pristine Mo(110), C atom (in CH3; bonded to 3 H, and to 3 Mo of the surface) of the adsorbed product of the step Pt(MeCp)Me3 → Pt(MeCp)Me2* + Me*, coverage 0.89 per nm² by RPBE ΔSCF on r²SCAN+rVV10 geometries (remark: not checked against measurements; the product may have lower forms) => core-level C 1s binding-energy shift (relative to C bonded to 3 H and C in gaseous Pt(MeCp)Me3, after adding the adsorbate-free surface's work function) -2.13 eV
tetragonal BTO, point defect B_Ba by hybrid DFT (HSE06) (remark: the perfect host is probably unstable at 0 K; the host's gap is unsure; this method missed its lab check) => transition level ε(+/0) measured from the VBM 3.34 eV, transition level ε(+/0) measured down from the CBM 0.03 eV
the gas-phase oxidative addition IrCl(CO)2 + H2O → IrH(OH)Cl(CO)2 by ωB97M-V//ωB97X-D3(BJ) => transmission coefficient κ (Eckart tunneling, highest TS, 100 °C) 2.6, transmission coefficient κ (Eckart tunneling, highest TS, 200 °C) 1.8, transmission coefficient κ (Eckart tunneling, highest TS, 300 °C) 1.5, transmission coefficient κ (Eckart tunneling, highest TS, 400 °C) 1.3
isolated Cu adatom on Cu(100) with 0.25 ML of Zr substituted into the surface layer by RPBE (remark: not checked against measurements; a lower route may have been missed; the adatom is metastable, as it's lower once it enters or rearranges the surface; the adatom is partly embedded, or the surface buckles under it; the added element's arrangement is assumed) => ΔE_hop, easy direction 0.586 eV, activation barrier for atomic exchange between the adatom and the surface layer 0.326 eV
InGaZnO4 in the amorphous phase, O atom (bonded to 3 In; to 4 In without the defect; 3.77 Å from the defect) at an O vacancy (charge +2; the missing O was bonded to 2 In and 2 Zn; nearest metals Zn at 2.2 Å, In at 2.4 Å, In at 2.4 Å, Ga at 3.0 Å and Zn at 3.5 Å) by HSE06 on r²SCAN geometries (remark: such values missed their lab check; a learned potential made the glass; includes a lasting rearrangement of the glass; the sign means little, as η is near 1) => ¹⁷O NMR quadrupolar coupling parameter C_Q 3.54 MHz
aqueous oxidation of the Si-Si bond of SiH2(OH)-SiH2BH3⁻ (a cluster model of boron-doped silicon) by H2O2, 3 further explicit waters, etchant at 1 mol/L, multistep oxidation by B3LYP-D4/C-PCM (remark: this method missed its lab check) => Gibbs free energy increase at 25 °C between the two points that define the ωB97M-V barrier 110.2 kJ/mol
alpha-quartz SiO2 (space group P3221), As on Si's site next to N on O's site, charge -1, spin 1/2, about C1 symmetry, nucleus: O with 1 Si at 1.60 Å and 1 As at 1.86 Å, 1.86 Å from the atom with the most spin by hybrid DFT (HSE06) (remark: this charge is never the stable one) => isotropic ¹⁷O hyperfine constant A_iso -110 MHz, anisotropic part b of the ¹⁷O hyperfine interaction (A∥ = a_iso + 2b) -33.9 MHz, ¹⁷O CQ -5.33 MHz, asymmetry parameter η 0.62, Voronoi atomic spin population ρ 0.199 electrons, s-orbital spin population in the atom's PAW sphere 0.013 electrons
beta-silicon nitride, O_i–V_Si center, charge +3, C1 symmetry by HSE06 at r²SCAN's lattice => mean O–N distance (defect O to 2 N neighbours) 1.388 Å
HfO2 (Pca2₁) doped with Ti at 9.38% of the cation sublattice, stress-free, one quasi-random Hf29Ti3O64 cell, uniform polarization reversal with oxygen crossing the cation planes, through Pbcm by r²SCAN+rVV10 (remark: not checked against measurements) => ΔEsw (switching barrier) 146.6 meV per formula unit, reaction energy of polarization switching, E_final − E_initial, without dopant rearrangement 0.1 meV per formula unit, Psp (half the switching charge along c) 70.5 μC cm⁻²
monoclinic HfO2 (space group P21/c), Ti on Hf's site next to interstitial H, in its lowest form at each charge by DD-r²SCAN (remark: not checked against measurements) => transition level ε(+/0) measured from the VBM 3.66 eV, pressure coefficient of the energy separation from the VBM up to the (+1/0) level 10 meV/GPa, d[EC − ε(+1/0)]/dP -2 meV/GPa
(0001)-oriented α-Al2O3 with a hydroxylated surface, 15.3 bridge-bonded OH per nm², reaction O-H* + Ru(EtCp)2 → O-Ru(EtCp)* + EtCpH (first ligand exchange), 1.37 nm² cell by r²SCAN+rVV10 (remark: this method missed its lab check on barriers; includes a rearrangement after desorption) => ΔE‡_overall, largest rise from any state to a subsequent one, desorption step included 3.65 eV
gas-phase dissociation Ru(CO)4(thf)⁺ → Ru(CO)3(thf) + CO⁺, thf: tetrahydrofuran by ωB97M-V//ωB97X-D3(BJ) (remark: not checked against measurements) => energy of dissociation at 0 K 8.79 eV